{"formula": "Y2Pd6As3", "sg": "P-62m", "xc": "r2SCAN", "optical absorption per unit volume of a small spherical particle in water between 400 and 700 nm [μm²/μm³]": 19, "optical absorption per unit volume of a small spherical particle in water between 700 and 1350 nm [μm²/μm³]": 5.5}